compound & space group & functional & magnetic moment per atom [μ_B/atom] \\
\hline
Fe6MnCo2 & R-3 & r2SCAN meta-GGA & 2.6 \\
Zr$_2$Fe$_8$Si$_3$Ge & Amm2 & rVV10 & 0.4 \\